DFT results

GaNb15 in #221, no spin by r2SCAN → density 8.49 g/cm³, cohesive energy 6.25 eV/atom, states at Fermi level 1.237 per eV per atom
Nb2Sn2O5 in #14 by r2SCAN+rVV10 → density 6.06 g/cm³, energy above competing phases 71 meV/atom, cohesive energy 6.07 eV/atom, states at Fermi level 0.11 per eV per atom